Calculated properties

Task: estimate the DFT (r2SCAN) result for Mn$_{3}$CaN$_{3}$ (space group #11).
Answer: elastic constant C$_{46}$ -6.0 GPa